compound; symmetry; method; remark; formation enthalpy [eV per atom]
orthorhombic HfTiSi2; Pmc2_1; PBE; doubtful: it includes the strain energy of another functional's geometry; -0.80